Calculated properties

When polar orthorhombic (Pca21) Hf0.25Zr0.75O2 with uncompensated vacancies on 3.12% of the O sites (stress-free, one quasi-random Zr24Hf8O62 cell) is calculated with r2SCAN+rVV10 (remark: not checked against measurements), the lattice constant a is 5.259 Å, the cell parameter b is 5.052 Å and the cell parameter c is 5.054 Å.
When zincblende Al0.75Sc0.25N with 4.17% B cation substitution (cell and ions relaxed to zero stress, single Al34Sc12B2N48 SQS cell) is calculated with HSE06 on r2SCAN+rVV10 geometries (remark: this method missed its lab check), the computed bandgap (counting any defect levels) is 3.97 eV.
We ran B2GP-PLYP-D3(BJ)//ωB97X-D3(BJ) on gaseous HF (name: hydrogen fluoride) (remark: not checked against measurements) and found that its adiabatic ionization energy (AIE) is 15.92 eV.
When the reaction O-H* + B2H6 → O-BH2* + BH3* + H2 (with further changes of bonds) on methylated amorphous SiO2 with 2.8 Si-CH3/nm² and 1.4 OH/nm² (model of SiOCH) (1.45 nm² supercell) is calculated with optB88-vdW//r2SCAN+rVV10 (remark: r2SCAN+rVV10 missed its lab check on barriers; one patch of a glass that a learned potential made; other bonds change too; the slab may have a lower form), the transition-state energy relative to the adsorbed state is 1.18 eV and the transition-state energy relative to the separated reactants is 0.62 eV.
When an N atom (bonded to H and 2 C) of intact adsorbed imidazole on clean Cu(111) (1.14 nm⁻² coverage) is calculated with r2SCAN ΔSCF on r2SCAN+rVV10 geometries (remark: not checked against measurements; the hole is probably overscreened in this small cell; a charge-transfer final state, so the main line may lie higher), the core-level N 1s binding-energy shift (relative to N bonded to H and 2 C in gaseous imidazole, after adding the adsorbate-free surface's work function) is -0.12 eV and the final-state (screening) part of the N 1s shift (relative to N bonded to H and 2 C in gaseous imidazole, after adding the adsorbate-free surface's work function) is -2.23 eV.
We ran optB88-vdW//r2SCAN+rVV10 on the reaction O-H* + RuO4 → O-RuO3(OH)* on Cu2O(100) with a bridging OH density of 5.6 nm⁻², as a model of the native oxide on Cu (1.43 nm² supercell) (remark: r2SCAN+rVV10 missed its lab check on barriers; a lower path may exist; a structure isn't fully relaxed; an electron probably moves on adsorption; its electronic state is in doubt; the path was followed in a higher electronic state) and found that its transition-state energy relative to the adsorbed state is 0.91 eV.
We ran r2SCAN on HSE06 geometries on O-site F in sapphire (alumina) (charge 0, spin 1/2, about C2 symmetry, nucleus: Al with 5 O at 1.82 to 2.02 Å, with the most spin, mean of 2 alike) (remark: this charge is never the stable one) and found that its quadrupole coupling constant CQ(²⁷Al) is -5.17 MHz and its site spin magnetisation (Voronoi-cell integration) is 0.211 electrons.
When an O atom (neighbours In at 2.06 Å (which has 4 O), In at 2.21 Å (4 O), In at 2.24 Å (5 O); 2.84 Å from the defect) at an O vacancy (charge 0; the missing O was bonded to 3 In; nearest metals In at 1.7 Å, In at 2.0 Å, In at 2.6 Å, In at 3.8 Å and In at 3.8 Å) in a-In2O3 is calculated with r²SCAN (remark: not checked against measurements; a learned potential made the glass; it may ionize in a larger cell; with the core hole its sign may differ), the O 1s BE shift (initial state only) vs. mean O BE of the defect-free film is 0.20 eV and the initial-state O 1s core-level shift (CLS) from the same atom's binding energy in the pristine structure is 0.41 eV.
We ran ωB97M-V//ωB97X-D3(BJ) on gaseous MoHF3⁻ (anion of: trifluorohydridomolybdenum) and found that its GS spin multiplicity is 4.
When the aqueous conversion of [Ba(H3SiO4)(H2O)7]⁺ (dodecahedral, singlet, ligand bound by 1 OH, protonated at O ×2 and coordinated O) to [Ba(H3SiO4)(H2O)6]⁺ (pentagonal bipyramidal, singlet, ligand bound by 1 O, protonated at O ×3) (balanced by liquid water; ligand, in any protonation state: silicate) is calculated with LC-ωPBE-D3(BJ)/SMD//B3LYP-D4 with no outer waters (remark: not checked against measurements), the standard Gibbs free energy change at 25 °C is 4.0 kJ mol⁻¹.
We ran r2SCAN+rVV10 on WF6 adsorbed on chlorinated m-HfO2(-111) (2.3 nm⁻² terminal Cl, 6.9 nm⁻² bridging Cl) (not dissociated, surface concentration 0.76E14 cm-2) and found that its E_def,surf is 0.00 eV, its adsorbate preparation energy is 0.00 eV, its interaction energy of the deformed adsorbate and surface is -0.32 eV and its nonlocal vdW term of the adsorption energy is -0.24 eV.
We ran CCSD(T)//ωB97X-D3(BJ) on the gas-phase dissociation AlH2(OMe) → AlH2 + OCH3 (remark: not checked against measurements) and found that its bond dissociation energy at 0 K is 5.02 eV.
When the reaction PH2(tBu) → PH2* + tBu* (PH2(tBu) = (tert-butyl)phosphine) on bare Si(100) slab with buckled Si–Si dimers in p(2×2) periodicity (1.18 nm² supercell) is calculated with HSE06-D3(BJ)//r2SCAN+rVV10 (remark: r2SCAN+rVV10 missed its lab check on barriers; a higher saddle may lie on the way; a lower path may exist), the transition-state energy relative to the adsorbed state is 1.79 eV and the transition-state energy relative to the separated reactants is -0.21 eV.
When the gas-phase reaction TaF3(OH)2 → TaF3(OH) + OH is calculated with PBE0-D3(BJ), the initial-state Ta-O bond length for the ligand that is lost is 1.880 Å, the total Wiberg-Mayer bond order to the dissociating ligand is 1.02, the relaxed stretching force constant of the bond being broken is 391 N/m, the sum of Bader atomic charges over the leaving ligand in the reactant is -0.56 e and the electronic dissociation energy to unrelaxed fragments is 536 kJ mol⁻¹.
We ran r²SCAN on an In atom (bonded to 6 O; 2.68 Å from the defect) at an O vacancy holding two H (charge +2; as one H on metal and a hydroxyl; the missing O was bonded to 2 In and 2 Zn; nearest metals In at 2.0 Å, Zn at 2.1 Å, In at 2.7 Å, Zn at 3.3 Å and Zn at 3.4 Å) in In-Zn-O in the amorphous phase (In:Zn at. ratio 2:1) (remark: not checked against measurements; a learned potential made the glass; without the cell's charged background, about 0.2 eV higher per unit of positive charge; with the core hole its sign may differ) and found that its In 1s BE shift (initial state only) vs. mean In BE of the defect-free film is 0.47 eV and its initial-state In 1s core-level shift (CLS) from the same atom's binding energy in the pristine structure is 0.01 eV.
We ran r2SCAN+SOC on the yttrium nickel silicide YNi4Si (Cmmm, no. 65) (axes labelled so that a is shorter than b) (remark: not checked against measurements) and found that its G/A (ballistic) across (111) is 0.658 ×10¹⁵ S/m² and its orientation-averaged ballistic conductance per unit area is 0.668 ×10¹⁵ S/m².
When an isolated pair of neutral He and Re atoms (lowest electronic state found, relative to the separate atoms) is calculated with scalar-relativistic MP2 (remark: not checked against measurements; lacks spin-orbit coupling, which matters here), the interaction energy at a separation of 2 Å is 0.991 eV, the interaction energy at a separation of 2.2 Å is 0.633 eV, the interaction energy at a separation of 2.4 Å is 0.395 eV, the interaction energy at a separation of 2.6 Å is 0.239 eV, the interaction energy at a separation of 2.8 Å is 0.140 eV and the interaction energy at a separation of 3 Å is 0.078 eV.
We ran r2SCAN+rVV10//rev-vdW-DF2 on CH2C(CH)NH2* dissociation to CH2C(C)NH2* and H* on the Mo/N termination of β-Mo2N(001) (remark: not checked against measurements; the program warned about an electronic state) and found that its ΔE_rxn (species adsorbed separately) is -0.03 eV.
When scission of surface-bound MoO2(C2H5)Cl into surface-bound MoO2Cl and C2H5 on Mo(110) is calculated with RPBE//rev-vdW-DF2 (remark: the barrier may be too low, as DFT didn't follow the whole path; an earlier saddle may be higher), the energy barrier for the surface reaction from the adsorbed initial state is 0.38 eV.
We ran CCSD(T)//ωB97X-D3(BJ) on the gas-phase dissociative electron attachment e⁻ + dmp → (CH3)2NCH2CHCH2 + H⁻ (parent molecule: 3-dimethylaminopropyl radical) (remark: not checked against measurements) and found that its thermodynamic energy threshold E_thr at 0 K is 0.65 eV.
We ran PBEsol + Boltzmann transport with electron-phonon scattering on the Li-Pt-Ga compound LiPtGa2 (Fm-3m, no. 225) (remark: the same calculation in r2SCAN missed its lab check) and found that its phonon-limited electrical resistivity at 295 K is 9.70 μΩ cm and its electron mean free path at 295 K, ρλ/ρph is 11.4 nm.
When the gas-phase proton-transfer reaction Al(CH3)3 + HI → Al(CH3)2I + CH4 is calculated with transition-state theory with Eckart tunneling on ωB97M-V//ωB97X-D3(BJ) (remark: this method missed its lab check on rates), the log10 of the high-pressure-limit rate constant (cm³ molecule⁻¹ s⁻¹) at 100 °C is -14.7, the log10 of the high-pressure-limit rate constant (cm³ molecule⁻¹ s⁻¹) at 200 °C is -14.3, the log10 of the high-pressure-limit rate constant (cm³ molecule⁻¹ s⁻¹) at 300 °C is -14.0 and the log10 of the high-pressure-limit rate constant (cm³ molecule⁻¹ s⁻¹) at 400 °C is -13.7.
We ran HSE on wurtzite AlN with In on 8.33% of the cation sites and La on 8.33% of the cation sites (stress-free, one quasi-random Al40In4La4N48 cell) and found that its longitudinal bulk acoustic wave velocity along the c axis, open circuit is 9.08 km/s.
We ran DD-PBE0 on r2SCAN geometries on an extra Ru atom in methyl-doped organosilicate glass (SiCOH) at one CH3 to three Si (in charge state +1, EF = (E_VBM + E_CBM)/2, averaged over the most favourable site per cell) (remark: not checked against measurements; the glass is a bond-switching model) and found that its insertion energy relative to an isolated Ru atom is -1.63 eV.
When a free-standing (001) film of 6 cation layers cut from monoclinic (P21/c) Hf0.5Zr0.5O2 (Hf and Zr in alternate planes, with 2 HCl taken up on each face per 27 Å² cell) is calculated with r2SCAN+rVV10 (remark: not checked against measurements; sensitive to the arrangement of H), the mean bond length of Cl bound to 1 cation (at the face with the lower vacuum level) is 2.53 Å, the mean Bader charge of Cl bound to 1 cation (at the face with the lower vacuum level) is -0.68 e, the avg. Cl bond length (Cl CN = 2, lower-E_vac side) is 2.63 Å, the mean net Bader charge of Cl with 2 nearest-neighbor cations at the face with the lower E_vac is -0.66 e, the avg. O bond length (O CN = 3, lower-E_vac side) is 2.07 Å and the mean net Bader charge of O with 3 nearest-neighbor cations at the face with the lower E_vac is -1.29 e.
When InCp adsorbed on amorphous InGaZnO4 with 6.9 OH per nm² (not dissociated, surface concentration 0.86E14 cm-2) is calculated with r2SCAN+rVV10 (remark: partly dissociated, with a bond stretched by over 18%; one small patch, and a learned potential made the glass; the surface is metastable, as it has a lower form), the Bader net charge on the adsorbed molecule or its fragments is 0.17 e and the ΔE_vac on adsorption is -0.18 eV.
We ran r2SCAN+rVV10//rev-vdW-DF2 on the dissociation of adsorbed RuO into adsorbed Ru and O on Ru(10-11) (remark: this method puts whole depositions too far uphill) and found that its ΔE_rxn (species adsorbed separately) is -0.23 eV.
When an extra Sb atom in amorphous W2N (relaxed from the largest voids, mean over sites) is calculated with r²SCAN (remark: a learned potential made the glass), the electrons lost by Sb at its resting site (Bader analysis) is -0.31 e, the volume assigned to antimony at rest by Bader partitioning of the charge density is 21.6 Å³, the magnetic moment of Sb at rest (not at a saddle point) is 0.0 μB and the shortest Sb–X distance (X = any atom), relaxed geometry is 2.71 Å.
When a (102)-oriented surface of rhodium silicide Rh2Si (Pnma, no. 62) (outer planes as cut: Rh/Rh/Rh/Rh at depths of 0.0/0.4/0.6/0.7 Å, axes: 5.5 × 3.9 × 7.4 Å) is calculated with RPBE//rev-vdW-DF2 (remark: not checked against measurements), the WF is 4.41 eV.
When the gas-phase ligand exchange WF6 + BH3 → WHF5 + BH2F is calculated with ωB97X-D3(BJ), the 298 K reaction entropy at 1 bar is 51.1 J/(mol K) and the ΔZPE_rxn is 3.9 kJ mol⁻¹.
We ran ωB97M-V/SMD//B3LYP-D4 with no outer waters on aqueous-phase [Ce(H2PO4)(H2O)7]2+ (square antiprismatic, doublet, ligand bound by 1 phosphoryl O, protonated at phosphoryl O ×2; ligand, in any protonation state: phosphate) and found that its intrinsic atomic orbital partial charge on cerium is 1.54 e, its IAO-derived net charge of bound H2PO4 is -0.71 e, its average net charge per water ligand from IAO population analysis is 0.17 e, its q_IAO(most positive H) is 0.436 e and its net spin population (α − β) on Ce is 1.01.
We ran PBEsol ΔSCF on r2SCAN+rVV10 geometries on a Cl atom (bonded to Si of the surface; one of 2 alike) of reacted WCl6 (split into Cl4W (on Ni and Si) and 2 × Cl (on Si)) on bare NiSi(010), in the setting Pnma, whose b is the shortest axis (coverage 0.89 per nm²) (remark: its lab check passed, but had no case like this; the thin slab distorts; the surface is metastable, as it has a lower form; other products may be lower) and found that its Fermi-referenced Cl 2p3/2 XPS binding energy calibrated to a single measured peak is 198.56 eV.